L12 Pd3Sn (Pm-3m, no. 221), point defect Ni(Pd), 1 in 24
functional: PBEsol
substitution energy E_sub: 0.61 eV

Ga5AlAsSb5 (Pm, no. 6), point defect B(Ga) (site 5 of 5), 1 in 20
functional: PBEsol
substitution energy E_sub: 2.02 eV

Mg2RhGa (P63/mmc), Pb substituting for Ga, 1 in 8
functional: LDA
remark: doubtful: it includes the strain energy of another functional's geometry
substitution energy E_sub: 1.05 eV

BaSr2CaTe4 (P2/m, no. 10), point defect Bi(Te) (next to 2 Ba, 1 Ca and 3 Sr), 1 in 16
functional: mBEEF
remark: doubtful: it includes the strain energy of another functional's geometry
substitution energy E_sub: 3.14 eV

scheelite-type ScVO4, point defect Zn(Sc), 1 in 10
functional: PBEsol
substitution energy E_sub: 7.94 eV

Al2CS (P-4m2, no. 115), point defect In(Al), 1 in 16
functional: MACE-MPA-0 (machine-learned potential)
substitution energy E_sub: 1.88 eV

TiPtAl5 (P4/mmm), Ge substituting for Al (12-fold site), 1 in 20
functional: PET-OMat-S (machine-learned potential)
substitution energy E_sub: 0.63 eV

GaAl4BP6 (P1, no. 1), point defect Pb(Al) (site 2 of 4), 1 in 8
functional: PBEsol
substitution energy E_sub: 2.23 eV

Ca2Ir5B4 (Fmmm, no. 69), point defect Ni(Ir) (site 3 of 3), 1 in 15
functional: PET-OMat-S (machine-learned potential)
substitution energy E_sub: 0.83 eV

Ca4NAsTe (Cmcm, no. 63), point defect S(As), 1 in 4
functional: LDA
remark: doubtful: it includes the strain energy of another functional's geometry
substitution energy E_sub: -0.75 eV

Pt7Cu (Fm-3m, no. 225), point defect Li(Cu), 1 in 4
functional: PBEsol
substitution energy E_sub: -1.34 eV

ordered Cd0.25Hg0.75Te (P-4m2, no. 115), point defect Au(Hg) (site 2 of 2), 1 in 12
functional: PBEsol
substitution energy E_sub: 0.56 eV